## splitting of chemisorbed AlBr3 into adsorbed AlBr2 and a bromine adatom on Al-terminated Al3Ti(110)
rev-vdW-DF2 results
stretched Al-Br bond length in the TS geometry (bond breaking): 3.06 Å
ν_imag of the transition state (magnitude, slab frozen): 47 1/cm
net Bader charge of the adsorbate at the transition state: -1.39 e
ZPE(TS) − ZPE(reactant state): -0.01 eV